GGA-PBEsol run on TaNbAsP3 in Cm (remark: without LO-TO splitting) finished: highest zone-center phonon = 392 cm-1
r²SCAN run on AuBaGe3 in I4mm, No. 107 (remark: without LO-TO splitting) finished: highest zone-center phonon = 198 cm-1
PET-OMat-S (machine-learned potential) run on TiRhPtAl in I-4m2 (remark: without LO-TO splitting) finished: highest zone-center phonon = 316 cm-1
SevenNet-0 (machine-learned potential) run on InAl3N3As in Pm (remark: without LO-TO splitting) finished: highest zone-center phonon = 624 cm-1
PET-OMat-S (machine-learned potential) run on P2Sb2TaTi3 in P3m1, No. 156, in the ZrTi3Sb2P2 lattice (remark: without LO-TO splitting) finished: highest zone-center phonon = 392 cm-1
GGA-PBEsol run on IrRu2Si3 in P4/mmm, No. 123 (remark: without LO-TO splitting) finished: highest zone-center phonon = 430 cm-1
GGA-PBEsol run on B2GeO6Zn in R-3, No. 148 (remark: without LO-TO splitting) finished: highest zone-center phonon = 1233 cm-1
SG4 run on Sc3Pd2Cu in P4/mmm (remark: without LO-TO splitting) finished: highest zone-center phonon = 262 cm-1
GGA-PBEsol run on MgCd4S2Te3 in R3m (remark: without LO-TO splitting) finished: highest zone-center phonon = 359 cm-1
GGA-PBEsol run on In2Al2NSb3 in R3m (remark: without LO-TO splitting) finished: highest zone-center phonon = 684 cm-1
LDA run on GaNiP in F-43m, No. 216, in the NiAlP lattice (remark: without LO-TO splitting) finished: highest zone-center phonon = 262 cm-1
HSE06+D3 run on silicon tetrafluoride (SiF4) in I-43m, No. 217 (remark: without LO-TO splitting) finished: highest zone-center phonon = 986 cm-1